DFT results

When a (010)-oriented orthorhombic CaSr5 surface (Pmmn) (18.7 Å film) is calculated with DFT-r2SCAN, the surface energy is 0.5 J/m2. When a (001)-oriented orthorhombic Al2Ir surface (Cmcm) (12.4 Å film) is calculated with DFT-r2SCAN, the surface energy is 1.8 J/m2.